Calculated properties

A (010) film of FeB4 (about 8 Å thick, with C for the outermost B) was studied in DFT-PBE (remark: doubtful), where its work function equals 5.7 eV. The (010) face of NiCoGeSi [No. 31] (10.6 Å thin film) was studied in DFT (LDA) (remark: doubtful: it includes the strain energy of another functional's geometry), where its surface energy equals 2.6 J/m².